DFT results

net deposition reaction 5 Ti(N(CH3)2)4(gas) + 9 SiH2Cl2(gas) = Ti5Si3(solid) + 6 SiHCl3(gas) + 20 CH3NCH2(gas) + 16 H2(gas); ωB97M(2) with measured sublimation enthalpies and rev-vdW-DF2's formation energy of the solid (remark: the same calculation in ωB97M-V missed its lab check); ΔrH(298 K) 21.90 eV
amorphous In-Ga-O with In:Ga = 1:5, O atom (of a hydroxyl; neighbours Ga at 1.91 Å (which has 4 O), Ga at 1.95 Å (5 O); H at 0.992 Å; 0.99 Å from the defect) at interstitial H (charge +1; as a hydroxyl; nearest metals Ga at 2.3 Å, Ga at 2.5 Å, Ga at 2.6 Å, Ga at 2.7 Å and Ga at 2.9 Å); r2SCAN ΔSCF (remark: a learned potential made the glass; without the cell's charged background, about 0.2 eV higher per unit of positive charge); O 1s core-level binding energy shift relative to the O average in the defect-free film 1.57 eV
IrSi [Pnma], Ar trapped at a vacancy of Ir, Ar next to 1 Ir and 5 Si, host Si displaced off the lattice sites, including the vacancy's formation, Ar taken from Ar gas, removed Ir referred to the pure element; r2SCAN meta-GGA (remark: not checked against measurements); solution energy without ZPE correction 7.74 eV; solution energy E_sol including zero-point energy 7.79 eV
rutile SnO2 [P42/mnm], Hg on Sn's site, charge -1, spin 1/2, about C2h symmetry, nucleus: Sn with 6 O at 2.03 to 2.08 Å, 3.74 Å from the atom with the most spin, mean of 4 alike; PBEsol on HSE06 geometries; ∫(ρ↑ − ρ↓) dV over the atom's Voronoi cell 0.002 electrons
rhombohedral YOF [R-3m], Pd on Y's site, with the pure elements as reservoirs; HSE06 hybrid DFT (remark: a hybrid suits this metal reservoir poorly; not checked against measurements); energy of formation for net charge -3 with the electron chemical potential at the VBM 21.59 eV
(101) surface of α-cristobalite SiO2 with 4.9 Q³ silanols/nm², band of the C-C stretch of CH3 bonded to C (mixed with the rock of CH3 bonded to C; one mode per cell) at the reacting site before the step O-Ru(EtCp)* + N2H4 → O-Ru(NHNH2)* + EtCpH (earlier: Ru(EtCp)(dmpd) binds at O-H and loses dmpd as Hdmpd; dmpd = 2,4-dimethylpentadienyl), 1.6 nm² cell; r2SCAN+rVV10 (remark: such values missed their lab check in r2SCAN+rVV10); harmonic normal-mode frequency 989 1/cm; ω_harm (D in place of H) 767 1/cm
(10-10) surface of wurtzite ZnO, originally clean, then F-substituted (O replaced by 2 F, 6.0 per nm²), recoil ejection of ZnF from the surface, kick along the outward normal to the group ZnF as a whole with ligands that it shared with its neighbours, which has 1 Zn-O, 2 Zn-F and 1 F-Zn bonds to the surface and whose Zn lies 0.75 Å below the highest atom, 1.34 nm² cell at 0 K, one trajectory after a recoil of 12.09 eV, the departing fragment being the kicked atoms with any ligands that hung on them, less any that have broken away; r2SCAN molecular dynamics (remark: may be off, as the trajectory didn't conserve energy well); sum of the atomic-sphere magnetic moments of the departing fragment at 9.93 fs 0.00 μB; sum of the atomic-sphere magnetic moments of the departing fragment at 20.69 fs 0.00 μB; sum of the atomic-sphere magnetic moments of the departing fragment at 31.98 fs 0.00 μB; sum of the atomic-sphere magnetic moments of the departing fragment at 44.39 fs 0.00 μB; sum of the atomic-sphere magnetic moments of the departing fragment at 58.72 fs 0.00 μB; sum of the atomic-sphere magnetic moments of the departing fragment at 73.52 fs 0.00 μB
cubic C [Fd-3m, No. 227], Tc_C defect, charge +1, spin 1, about Td symmetry, nucleus: C with 3 C at 1.51 Å and 1 Tc at 1.84 Å, 1.84 Å from the atom with the most spin, mean of 4 alike; DD-PBE0 on HSE06 geometries; carbon-13 contact hyperfine coupling -13.3 MHz; axial component b of the carbon-13 hyperfine tensor (A∥ = a + 2b) -0.09 MHz; ∫(ρ↑ − ρ↓) dV over the atom's Voronoi cell 0.019 electrons
Ni(111) (clean surface), S atom (in C2H5S; bonded to C, and to 3 Ni of the surface) of reacted EtSH (split into C2H5S (on Ni) and H (on Ni)), coverage 1.20 per nm²; RPBE ΔSCF on r2SCAN+rVV10 geometries (remark: not checked against measurements; other products may be lower); core-level S 2p3/2 binding-energy shift (relative to S bonded to H and C in gaseous EtSH, after adding the adsorbate-free surface's work function) -1.89 eV
amorphous Ga-Zn oxide (Ga:Zn = 2:1), O atom (bonded to 2 Ga and 1 Zn; 3.41 Å from the defect) at interstitial H (charge -1; as a hydroxyl; nearest metals Zn at 2.3 Å, Ga at 2.5 Å, Ga at 3.1 Å, Zn at 3.4 Å and Ga at 3.4 Å); r2SCAN meta-GGA (remark: not checked against measurements; a learned potential made the glass; metals trap two of the electrons; without the cell's charged background, about 0.2 eV higher per unit of positive charge; with the core hole its sign may differ); initial-state O 1s core-level binding energy shift relative to the O average in the defect-free film -0.44 eV; change in the atom's initial-state O 1s binding energy on introducing the defect -0.27 eV
the reaction ZrCp2Cl2* + H* → ZrCpCl2* + CpH* on Al-terminated D023-ZrAl3(110); harmonic transition-state theory on RPBE//rev-vdW-DF2 (remark: a lower path, on which other bonds change too, may exist; only an estimate, as no saddle converged); base-10 logarithm of the per-site forward rate constant in s⁻¹ at 200 °C and unit coverages -9.2; base-10 logarithm of the per-site forward rate constant in s⁻¹ at 300 °C and unit coverages -5.3; base-10 logarithm of the per-site forward rate constant in s⁻¹ at 400 °C and unit coverages -2.6; common logarithm of the rate constant of the back reaction in s⁻¹ per site, at 300 °C and unit coverages -4.2
amorphous In-Zn-O with In:Zn = 1:5, Zn atom (bonded to 4 O; 3.79 Å from the defect) at interstitial H (charge +1; as a hydroxyl; nearest metals Zn at 2.3 Å, Zn at 2.4 Å, In at 2.5 Å, In at 2.7 Å and Zn at 2.9 Å); r2SCAN meta-GGA (remark: not checked against measurements; a learned potential made the glass; without the cell's charged background, about 0.2 eV higher per unit of positive charge; with the core hole its sign may differ); initial-state Zn 1s core-level binding energy shift relative to the Zn average in the defect-free film 0.52 eV; change in the atom's initial-state Zn 1s binding energy on introducing the defect 0.04 eV